Computed values

Task: estimate the rev-vdW-DF2 result for CH2 adsorbed on Ir(111) precovered with 1.9 (MeCp) per nm² (1.61 nm² cell) (remark: an adsorbed state may be short-lived).
Answer: shortest C–Ir bond length between adsorbate and surface 2.08 angstrom and d_C–H of the adsorbed species 1.10 angstrom